| Crystal | Space group | System | Method | Remark | Result |
|---|---|---|---|---|---|
| Ga<sub>4</sub>Zn<sub>3</sub>Sr<sub>2</sub>Ge | #115 | neutral Ge-on-Zn antisite (GeZn) (5-fold site), periodic cell with 30 atoms | HSE06 | - | density of states within about 0.4 eV of the Fermi level 0.263 states/eV per atom |
| Ag4CuIn3 | P3m1 | neutral In vacancy (site 2 of 3), 32-atom cell | HISS | doubtful | density of states within about 0.4 eV of the Fermi level 0.215 states/eV per atom |
| GaIn<sub>2</sub>Te<sub>2</sub>Se | #5 | Cl-for-Se substitution (ClSe), 1 in every 5 substituted | r2SCAN | - | density of states within about 0.4 eV of the Fermi level 0.352 states/eV per atom |
| TiNb12Al3 | Pmmm | - | HSE06 | - | density of states within about 0.4 eV of the Fermi level 0.890 states/eV per atom |
| AgPt<sub>3</sub>La<sub>2</sub>Si<sub>4</sub> | #115 | neutral Si vacancy (VSi) (site 1 of 3), periodic cell with 40 atoms | MS1 | - | density of states within about 0.4 eV of the Fermi level 0.457 states/eV per atom |
| TiNiSnS3 | - | sheet | LDA | - | density of states within about 0.4 eV of the Fermi level 0.368 states/eV per atom |
| Al<sub>3</sub>VZr<sub>2</sub> | #166 | Zn-for-Al substitution (Zn<sub>Al</sub>), 1 in every 12 substituted | r2SCAN | - | density of states within about 0.4 eV of the Fermi level 0.823 states/eV per atom |
| TaHf<sub>4</sub>Se<sub>5</sub>Te<sub>5</sub> | #156 | La-for-Hf substitution (LaHf) (site 4 of 4), 1 in every 12 substituted | optB88-vdW | - | density of states within about 0.4 eV of the Fermi level 0.310 states/eV per atom |
| SnSiGe<sub>2</sub> | #156 | neutral Si-on-Ge antisite (SiGe) (site 4 of 4), periodic cell with 32 atoms | LDA | - | density of states within about 0.4 eV of the Fermi level 0.148 states/eV per atom |
| ZnPt<sub>14</sub>V | #123 | Ni-for-Pt substitution (Ni<sub>Pt</sub>) (site 1 of 5), 1 in every 28 substituted | r²SCAN+rVV10 | - | density of states within about 0.4 eV of the Fermi level 1.010 states/eV per atom; spin polarisation near the Fermi level -0.05 %; net spin moment of the cell 2.642 μB; largest spin moment on one atom 1.051 μB |
| Ni<sub>4</sub>IrNb | #216 | neutral Ir-on-Nb antisite (IrNb), periodic cell with 24 atoms | r2SCAN | - | density of states within about 0.4 eV of the Fermi level 0.874 states/eV per atom; spin polarisation near the Fermi level -30.07 %; net spin moment of the cell 9.349 μB; largest spin moment on one atom 0.648 μB |
| Pt<sub>9</sub>NbZr<sub>2</sub> | #123 | neutral Pt vacancy (VPt) (site 3 of 4), periodic cell with 24 atoms | PBEsol | doubtful: the average over energy may be far from the value at the Fermi level itself, and can even change the other way | density of states within about 0.4 eV of the Fermi level 0.594 states/eV per atom |
| Cu<sub>3</sub>AgLa<sub>2</sub>As<sub>4</sub> | #21 | - | r2SCAN | - | density of states within about 0.4 eV of the Fermi level 0.187 states/eV per atom |
| Ni<sub>4</sub>Ca<sub>3</sub>Si<sub>4</sub>N<sub>3</sub> | #139 | Al-for-Si substitution (AlSi) (site 1 of 2), 12.5% Al-doped | r²SCAN+rVV10 | - | density of states within about 0.4 eV of the Fermi level 0.243 states/eV per atom |
| Ru5Si3 | Pbam | Bi substituting for Ru (next to 8 Ru and 6 Si), 1 in 20 | LDA | - | density of states within about 0.4 eV of the Fermi level 0.635 states/eV per atom |
| HfCo<sub>2</sub>Si<sub>2</sub> | #139 | Ir-for-Hf substitution (IrHf), 11.1% Ir-doped | r2SCAN | - | density of states within about 0.4 eV of the Fermi level 0.486 states/eV per atom |
| AuCo<sub>2</sub>Hf<sub>5</sub> | #140 | - | HISS | - | density of states within about 0.4 eV of the Fermi level 0.599 states/eV per atom |
| Ru<sub>3</sub>V<sub>2</sub> | #139 | - | LDA | - | density of states within about 0.4 eV of the Fermi level 0.932 states/eV per atom |
| Ca5InGa2 | Fmmm | - | PBEsol | - | density of states within about 0.4 eV of the Fermi level 0.846 states/eV per atom |
| AlNb<sub>4</sub>C<sub>3</sub> MAX phase | - | - | HSE12s+SOC | - | density of states within about 0.4 eV of the Fermi level 0.260 states/eV per atom |
| PtLu<sub>2</sub> | #62 | (0 1 0) surface, t<sub>film</sub> = 6.9 Å | HSE06 | - | density of states within about 0.4 eV of the Fermi level 0.785 states/eV per atom |
| Mg3AuN | Pm-3m | neutral Au vacancy, 40-atom cell | rev-vdW-DF2 | - | density of states within about 0.4 eV of the Fermi level 0.302 states/eV per atom |
| Pd<sub>3</sub>S | #63 | Cd-for-Pd substitution (CdPd) (10-fold site), 1 in every 24 substituted | HSE03 | - | density of states within about 0.4 eV of the Fermi level 0.358 states/eV per atom |
| InPd<sub>3</sub> | #59 | Hg-for-In substitution (HgIn), 1 in every 8 substituted | PBEsol | - | density of states within about 0.4 eV of the Fermi level 0.597 states/eV per atom |